When the (101) surface of Fe2Ir3Zn (P4/mmm) (10.4 Å film) is calculated with DFT-HSE06 (remark: doubtful), the workfunction is 4.5 eV.
When ordered Hf0.125Zr1.875S (P3m1) is calculated with DFT-r2SCAN, the a is 6.885 Å and the unit-cell edge length c is 11.91 Å.
When a neutral Sn vacancy defect (VSn) in Ag-Sn-Bi compound AgSnBi (R-3m) (24-atom cell) is calculated with r2SCAN+SOC, the N(E) within ~0.4 eV of EF is 0.273 states/eV per atom.
We ran DFT-PBEsol on the (010) surface of InGaAs2 (Pmc21) (14.4 Å film) and found that its electron affinity is 4.2 eV.